Compound & Symmetry & Case & Functional & Remark & Result \\
\hline
freestanding (111)-oriented film of cubic ZrO2 (P-43m, 5 cation layers thick) & - & at a biaxial strain of -4.5%, bare, with symmetry imposed & r2SCAN+rVV10 & the same calculation in HSE06 missed its lab check; keeps its phase only while its symmetry is held; the k-mesh can miss a band edge & ionisation energy (from the bulk band edge, polarization's positive face) 7.82 eV; ionisation energy (from the bulk band edge, polarization's negative face) 7.45 eV \\
alpha-quartz silica & #154 & sulfur–boron defect pair (S(O)–B(Si)), charge +2, spin 1/2, about C1 symmetry, nucleus: S with 1 O at 1.58 Å and 1 Si at 2.36 Å, part of the defect and with the most spin & HSE & the sign means little, as η is near 1 & quadrupole coupling eQVzz/h of ³³S -36.4 MHz; field-gradient asymmetry η 0.99 \\
clean (-111) face of m-HfO2 & - & reaction TaCl5 → TaCl4* + Cl* (dissociative adsorption), A_cell = 1.31 nm² & transition-state theory on HSE06-D3(BJ)//r2SCAN+rVV10 & r2SCAN+rVV10 missed its lab check on barriers & log10 of the rate constant of crossing the barrier in s⁻¹ (from the adsorbed state, 100 °C) 6.2; log10 of the rate constant of crossing the barrier in s⁻¹ (from the adsorbed state, 200 °C) 7.5; log10 of the rate constant of crossing the barrier in s⁻¹ (from the adsorbed state, 300 °C) 8.4; log10 of the rate constant of crossing the barrier in s⁻¹ (from the adsorbed state, 400 °C) 9.0 \\
self-diffusion along the boundary of an hcp Ru (10-13)[1-210] symmetric tilt bicrystal & - & - & RPBE & the same calculation in r2SCAN missed its lab check & migration barrier of the Ru vacancy (along [1-210]) 0.88 eV; migration barrier of the Ru vacancy (along [30-3-2]) 2.44 eV; migration barrier of the Ru self-interstitial (along [1-210]) 0.74 eV; migration barrier of the Ru self-interstitial (along [30-3-2]) 3.07 eV \\
TaI5 on Si-terminated TaSi2(10-12) with 7.9 Cl atoms per nm² preadsorbed & - & slab cell with a surface area of 1.53 nm² & rev-vdW-DF2 & this method missed its lab check on clean surfaces; the surface itself rearranges; the layer rearranges into a lower form than its reference; an adsorbed state may be short-lived; may include a further rebuilding of the surface & adsorption energy (negative if bound) -0.58 eV \\
gaseous W(C2Me2)(CO)5⁺ & - & doublet, cation of: (2-butyne)pentacarbonyltungsten & ωB97X-D3(BJ) & - & Hirshfeld charge on the W atom 0.18 e; Hirshfeld charge on the 2-butyne ligand 0.18 e; least positive Hirshfeld charge on one carbonyl ligand 0.10 e; most positive Hirshfeld charge on one carbonyl ligand 0.15 e; Hirshfeld spin population on the W atom 0.46; Hirshfeld spin population on the 2-butyne ligand 0.2 \\
N vacancy with added H near the Al2O3/GaN(0001) interface & - & at a depth of 4.1 Å in GaN, measured from interface 1 between its Ga face (0001) and Al2O3 & TASK & one site in one model; a metastable level in HSE06; the passivant doesn't stay bonded at the defect; the same calculation in HSE06 missed its lab check & transition level above valence band of GaN (+2/+1) 2.01 eV \\
pristine Pd(111) & - & O atom (bonded to H and C; donating an H bond to O) of intact adsorbed acetylacetone (enol), surface coverage 0.95 nm⁻² & r2SCAN ΔSCF on r2SCAN+rVV10 geometries & not checked against measurements & core-level O 1s binding-energy shift (relative to O bonded to H and C in gaseous Hacac, after adding the adsorbate-free surface's work function) -1.24 eV; initial-state part of the O 1s shift (relative to O bonded to H and C in gaseous Hacac, after adding the adsorbate-free surface's work function) 1.39 eV; final-state (screening) part of the O 1s shift (relative to O bonded to H and C in gaseous Hacac, after adding the adsorbate-free surface's work function) -2.63 eV \\
zero-bias MIM junction of FE Hf0.5Zr0.5O2(001) (Pca2_1) with W(110) on both sides & - & 8 cation planes thick, ordered alloy, bcc W strained to fit the film, abrupt single-domain model, polarization counted from cubic fluorite, polarized from bottom to top, one added O atom between cation planes 7 and 8 from the bottom, one per 79 Å², neutral cell, planes counted from the interface the polarization points away from & r2SCAN+rVV10 & not checked against measurements & mean cation Bader charge in cation plane 7 2.66 e; mean cation Bader charge in cation plane 8 2.37 e \\
magnesium oxide & #225 & titanium–gallium defect pair (Ti(Mg)–Ga(Mg)), charge 0, spin 1/2, about C2v symmetry, nucleus: Mg with 6 O at 2.01 to 2.12 Å, 5.0 Å from the atom with the most spin, mean of 2 alike & DD-PBE0 on HSE06 geometries & this charge is never the stable one; the isotropic part lacks core polarization & isotropic ²⁵Mg hyperfine coupling a 0.88 MHz; axial ²⁵Mg hyperfine coupling b (A∥ = a + 2b) -0.04 MHz \\
second intermediate (Int2) in aqueous F⁻ cleavage of the Si-Ge bond in the Si(GeH3)(OH)2-GeH3 SiGe cluster model & - & 4 further explicit waters, etchant at 1 mol/L, associative path; at this point: with the bond broken and a new group on the center & ωB97M-V/SMD//B3LYP-D4 & - & intrinsic atomic orbital charge on the central Si 1.60 e; intrinsic atomic orbital charge on the leaving Ge -0.36 e; Si-F Wiberg bond order (new bond) 0.61 \\
an N vacancy with added 2 H near the interface of Al2SiO5 on GaN(0001) & - & 1.5 Å into the GaN from interface 1, the Ga face, (0001), of GaN against Al2SiO5 & HSE & one site in one model; a metastable level; includes a wider rearrangement of the stack; its depth differs with its charge; this method missed its lab check & transition level above valence band of GaN (+2/+1) 1.11 eV \\
dimer-reconstructed Si(100)-(2×1) surface with each dimer atom capped by one F & - & etch step (*O)2(*SiF)SiF + F(g) → (*O)2SiF2 + *SiF• (F• breaking the Si-Si dimer bond; O inserted in two of its back bonds), 1.18 nm² slab cell & r2SCAN+rVV10 & not checked against measurements & reaction energy (from the separated reactants to the product) -4.44 eV \\
zircon-type hafnium silicate & - & silicon–nitrogen defect pair (Si(Hf)–N(O)), charge -2, spin 1/2, about C1 symmetry, nucleus: O with 2 Si at 1.64 to 1.77 Å and 1 Hf at 2.31 Å, 1.77 Å from the atom with the most spin & HSE & - & net p spin on the atom (in its PAW sphere) 0.033 electrons \\
amorphous sp²-bonded BN & - & reaction B-N + H2S → B-SH + H-N of one molecule with one B-N bond, at one 1.48 Å bond picked for a low transition state and for a low product, with the attacked B bonded to 3 N, and the leaving N to 3 B at angles of 102° and 143° to the bond & transition-state theory on r2SCAN+rVV10 & not checked against measurements; the glass is a bond-switching model; the highest of 2 saddles; no tunnelling or back reaction & log10 of the prefactor in s⁻¹ (including the zero-point term, 25 °C) 11.7; log10 of the rate constant in s⁻¹ (once the molecule is beside the bond, 400 °C) 6.8; log10 of the rate per bond in s⁻¹ (in equilibrium with the gas at 1 bar, 400 °C) 3.1; log10 of the prefactor in s⁻¹ (including the zero-point term, 400 °C) 11.6; log10 of the rate constant in s⁻¹ (once the molecule is beside the bond, 900 °C) 8.8; log10 of the rate per bond in s⁻¹ (in equilibrium with the gas at 1 bar, 900 °C) 3.9 \\
SiH2Cl adsorbed on Ru/Si-terminated CsCl-type RuSi(110) precovered with 16.5 Ru per nm² & - & slab cell with a surface area of 0.97 nm² & r2SCAN+rVV10//rev-vdW-DF2 & the same calculation in rev-vdW-DF2 missed its lab check on clean surfaces; the program warned about an electronic state; an adsorbed state may be short-lived & formation energy (against SiH4(g), HCl(g) and H2(g)) -3.10 eV; change in adsorption energy from the clean surface (positive if weaker) -0.72 eV \\
O in-diffusion at the Si/Ti-terminated C54-TiSi2(131) surface & - & axes a < b < c, the most weakly bound atom of an adsorbed layer of 5.4 O atoms/nm² (4 per cell), with the others left on the surface, from its most stable site on the surface to that up to 2.15 Å deep & r2SCAN+rVV10 on rescaled rev-vdW-DF2 geometries & not checked against measurements; a lower route may have been missed; the saddle leads to a state with another adatom moved & overall barrier (without zero-point energy) 2.00 eV \\
diffusion of the pair of substitutional Ti and a vacancy on Al sites along the Σ3 (111)[1-10] symmetric tilt grain boundary in CsCl-type RhAl & - & - & GGA-PBEsol & not checked against measurements & migration barrier (along [1-10]) 2.73 eV; migration barrier (along [11-2]) 2.73 eV; migration barrier in the easiest direction minus the bulk's -0.11 eV; migration barrier in the easiest direction minus the bulk's, plus the segregation energy -1.34 eV \\
pristine Ir(111) & - & Si atom (in a molecule with no bond to the surface; bonded to 3 H and N) of intact adsorbed SiH3(NiPr2), surface coverage 0.98 nm⁻² & r2SCAN on r2SCAN+rVV10 geometries & at best metastable, as a reacted form is lower; the hole is probably overscreened in this small cell & Bader charge of Si (with the core hole, counting its charge) 2.05 e; adsorbate's gain of Bader electrons with the core hole (which overstates the charge transfer) 0.40 \\
hexagonal lanthanum oxide & #164 & iron atom occupying a lanthanum lattice site, charge +1, spin 3, about Cs symmetry, nucleus: O with 1 Fe at 1.90 Å and 3 La at 2.49 to 2.67 Å, 1.9 Å from the atom with the most spin, mean of 2 alike & HSE & - & isotropic ¹⁷O hyperfine coupling a -8.95 MHz; axial ¹⁷O hyperfine coupling b (A∥ = a + 2b) 1.09 MHz; net spin on the atom (in its Voronoi cell) 0.228 electrons; net s spin on the atom (in its PAW sphere) 0.007 electrons; net p spin on the atom (in its PAW sphere) 0.185 electrons \\
amorphous gallium zinc oxide with an atomic Ga:Zn ratio of 1:1 & - & Ga atom (bonded to 4 O; 3.73 Å from the defect) at an O vacancy (charge 0; the missing O was bonded to 2 Ga and 1 Zn; nearest metals Ga at 1.5 Å, Ga at 1.7 Å, Ga at 3.5 Å, Ga at 3.6 Å and Zn at 3.6 Å) & r²SCAN & not checked against measurements; a learned potential made the glass; includes a lasting rearrangement of the glass; with the core hole its sign may differ & initial-state Ga 1s binding-energy shift (relative to its element's mean in the defect-free film) -0.35 eV; initial-state Ga 1s binding-energy shift (relative to the same atom without the defect) -0.09 eV \\
a-InGaZnO (In:Ga:Zn = 3:1:2) & - & Ga atom (bonded to 4 O; 3.72 Å from the defect) at interstitial H (charge -1; as H on metal; nearest metals Zn at 1.6 Å, Zn at 1.8 Å, Zn at 3.0 Å, Zn at 3.6 Å and Ga at 3.7 Å) & r²SCAN & such values missed their lab check; a learned potential made the glass; usually not the lowest form at this charge; includes a lasting rearrangement of the glass & quadrupole coupling C_Q of ⁷¹Ga 24.4 MHz; field-gradient asymmetry η 0.27 \\
decomposition of *CH3OH to *CH3 and *OH on CH2CHCH2-modified Rh(111) (CH2CHCH2 coverage 3.0 nm⁻²) & - & slab cell with a surface area of 1.01 nm² & RPBE//rev-vdW-DF2 & a lower path, on which other bonds change too, may exist & reverse activation barrier from the separately adsorbed products 1.91 eV; energy of the transition state relative to the gas-phase reactant 2.58 eV \\
corundum (alumina) & - & zirconium–calcium defect pair (Zr(Al)–Ca(Al)), charge -1, spin 1/2, about C3 symmetry, nucleus: Zr with 6 O at 2.07 to 2.14 Å, part of the defect and with the most spin & DD-PBE0 on HSE06 geometries & hardly checked against measurements for such a metal; much of the isotropic part may be the PAW potential's error; the isotropic part is numerically unsure by about 3 MHz; the orbital term is left out, and may be large; the isotropic part lacks core polarization & isotropic ⁹¹Zr hyperfine coupling a 95.7 MHz \\
cluster of 3 In atoms on the clean rutile TiO2(110) surface & - & lowest-lying isomer found, unreacted with the support & r2SCAN+rVV10 & this method missed its lab check; depends on the slab's thickness & binding energy per atom against isolated adatoms (positive if bound) -0.25 eV; energy to detach one atom as an isolated adatom -0.40 eV; binding energy per atom against free atoms (positive if bound) 2.47 eV \\
a single Pt adatom on bare TiC(100) & - & - & r2SCAN+rVV10 & this method missed its lab check on metal adatoms & adsorption energy from the free atom (negative if bound) -4.847 eV \\
supported Bi_3 cluster on bare NiAl(110) & - & lowest-lying isomer found, unreacted with the support & r2SCAN+rVV10 & this method missed its lab check & binding energy per atom against isolated adatoms (positive if bound) 0.11 eV; energy to detach one atom as an isolated adatom 0.12 eV; binding energy per atom against free atoms (positive if bound) 3.46 eV \\
diamond-cubic germanium & - & vacancy–carbon defect pair (Va(Ge)–C(Ge)), at the measured lattice, charge -3, spin 1/2, about Cs symmetry, nucleus: Ge with 4 Ge at 2.45 to 2.46 Å, 5.81 Å from the atom with the most spin & r2SCAN on HSE06 geometries & the isotropic part lacks core polarization & isotropic ⁷³Ge hyperfine coupling a -2.21 MHz; axial ⁷³Ge hyperfine coupling b (A∥ = a + 2b) -0.76 MHz \\
bare tetragonal SrTiO3(001), TiO2-ended & - & ordered monolayer of the phosphonic acid C12H27O3P (R-PO(OH)2 → RPO3H* + H*, R = dodecyl, H* on a surface anion), areal density 2.2 nm⁻², 2-molecule supercell & BEEF-vdW on rev-vdW-DF2 geometries & not checked against measurements & reaction energy per molecule (from the uncoated surface and the gas, negative if favourable) -3.34 eV \\
hexagonal gallium nitride & - & scandium–boron defect pair (Sc(Ga)–B(Ga)), charge +1, Cs symmetry, local vibrational mode: the 2nd highest of 8 & r²SCAN & - & isotope shift of the harmonic wavenumber (¹⁰B in place of ¹¹B at the defect's B) 31.1 cm-1 \\
NbAl3 & I4/mmm & Cu migration by the vacancy mechanism, on Al's site, paired with a vacancy of Al & optB86b-vdW on r2SCAN geometries & not checked against measurements; activation energies built on it missed their lab check & migration barrier (within the (001) plane) 1.41 eV; upper bound on the migration barrier (in all three dimensions) 1.41 eV; top of the highest hop in which the guest moves (above the lowest guest-vacancy pair) 1.41 eV \\
the aqueous cleavage of the Si-O bond of SiF3-OSiH3 (a cluster model of SiO2) by OH⁻ & - & 2 further explicit waters, etchant at 1 mol/L, associative path & r2SCAN-D4/SMD//B3LYP-D4 & this method missed its lab check & Gibbs energy barrier at 25 °C (largest rise from the reactants or any minimum reached first) 59.8 kJ/mol; log10 of the Eyring rate per bond in s⁻¹ (25 °C, 1 mol/L of etchant) 2.3 \\